| compound | method | result |
|---|---|---|
| Pt3Ag/Re(0001) at −0.5% strain, 180 °C | VASP (RPBE) | minimum exchange energy with the second layer 0.95 eV; stretching frequency ν(M–CO) at the on-top site 440 1/cm; ν(C–O) of atop CO 2048 1/cm |
| Pt on Rh(111) at 100 Pa and 160 °C | RPBE | minimum exchange energy with the second layer 0.44 eV; activation energy for O + H 0.83 eV; barrier for the reaction of OH with atomic hydrogen 0.23 eV |
| Pt3Sn-covered Ru(0001) at P = 10000 Pa and T = 170 °C | VASP (RPBE) | minimum exchange energy with the second layer 1.06 eV; activation energy for O + H 0.68 eV; barrier for the reaction of OH with atomic hydrogen 0.75 eV; log10(cleaning time/s) 1.18 |
| Pt/Ir/Pt(111) near-surface alloy strained by −1% | RPBE | minimum exchange energy with the second layer 0.40 eV; U_diss 1.38 V |
| Pd3Au/Pd(111) under −2% strain | RPBE | minimum exchange energy with the second layer 0.35 eV; OH adsorption energy relative to the scaling line 0.21 eV |
| silver (111) held at 25 °C under a pressure of 1 Pa | Our DFT code (PBE) | minimum exchange energy with the second layer 0.00 eV; activation energy for O + H 0.83 eV; barrier for the reaction of OH with atomic hydrogen 0.84 eV |
| Pd3Ag overlayer on Ir(111) (+2% strain, 180 °C) | Our DFT code (PBE) | minimum exchange energy with the second layer 1.11 eV; energy of CO adsorption -1.52 eV; stretching frequency ν(M–CO) at the on-top site 437 1/cm; ν(C–O) of atop CO 2049 1/cm |
| Ru(0001)-supported Pt3Zn with an interlayer of Co (200 °C) | VASP (RPBE) | minimum exchange energy with the second layer 0.66 eV; stretching frequency ν(M–CO) at the on-top site 436 1/cm; ν(C–O) of atop CO 2057 1/cm; adsorbate desorption temperature 232 K; CO coverage θ 0.00 ML |
| Rh(111), 95 °C, 100 Pa | RPBE | minimum exchange energy with the second layer 0.00 eV; activation energy for O + H 1.20 eV; barrier for the reaction of OH with atomic hydrogen 0.82 eV |
| copper (111) held at 200 °C under a pressure of 100 Pa | Our DFT code (PBE) | minimum exchange energy with the second layer 0.00 eV; activation energy for O + H 1.13 eV; log10(cleaning time/s) -0.05 |
| Ru3Pt-covered Ru(0001) at P = 1000 Pa and T = 175 °C | RPBE | minimum exchange energy with the second layer 1.02 eV; activation energy for O + H 1.51 eV; barrier for the reaction of OH with atomic hydrogen 1.03 eV |
| +1% strained Pt3Sn/Ir/Re(0001) surface at 250 °C | RPBE | minimum exchange energy with the second layer 1.07 eV; energy of CO adsorption -0.901 eV |
| Cu3Pt overlayer on Ru(0001) (−0.2% strain, 190 °C) | VASP (RPBE) | minimum exchange energy with the second layer 1.17 eV; stretching frequency ν(M–CO) at the on-top site 477 1/cm; ν(C–O) of atop CO 2053 1/cm |
| Cu/Ir(111) at +1% strain, 150 °C | VASP (RPBE) | minimum exchange energy with the second layer 0.73 eV; stretching frequency ν(M–CO) at the on-top site 398 1/cm; ν(C–O) of atop CO 2052 1/cm; adsorbate desorption temperature 217 K; CO coverage θ 0.001 ML |
| Pd3Cu overlayer on Re(0001) (−2% strain, 180 °C) | Our DFT code (PBE) | minimum exchange energy with the second layer 0.86 eV; energy of CO adsorption -1.27 eV; stretching frequency ν(M–CO) at the on-top site 407 1/cm; ν(C–O) of atop CO 2047 1/cm |
| Pt on Ru(0001) at 10000 Pa and 180 °C | Our DFT code (PBE) | minimum exchange energy with the second layer 0.61 eV; activation energy for O + H 0.67 eV; barrier for the reaction of OH with atomic hydrogen 0.28 eV; log10(cleaning time/s) -5.16 |
| Os3Ag-covered osmium (0001) strained by +1% and held at 300 °C under 1000 Pa | Our DFT code (PBE) | minimum exchange energy with the second layer 1.99 eV; activation energy for O + H 1.91 eV; barrier for the reaction of OH with atomic hydrogen 1.24 eV; log10(cleaning time/s) 3.46 |
| Os3Pd-covered Os(0001) at P = 100 Pa and T = 350 °C | RPBE | minimum exchange energy with the second layer 1.25 eV; barrier for the reaction of OH with atomic hydrogen 1.07 eV |
| Os(0001), 160 °C, 100 Pa | VASP (RPBE) | minimum exchange energy with the second layer 0.00 eV; activation energy for O + H 1.48 eV; barrier for the reaction of OH with atomic hydrogen 0.95 eV; log10(cleaning time/s) 4.73 |
| Pt3Cu overlayer on Re(0001) (−0.5% strain, 180 °C) | VASP (RPBE) | minimum exchange energy with the second layer 0.78 eV; stretching frequency ν(M–CO) at the on-top site 446 1/cm; ν(C–O) of atop CO 2059 1/cm |
| Pt3Ag overlayer on Ru(0001) (−1.5% strain, 120 °C) | VASP (RPBE) | minimum exchange energy with the second layer 1.10 eV; stretching frequency ν(M–CO) at the on-top site 469 1/cm; ν(C–O) of atop CO 2050 1/cm |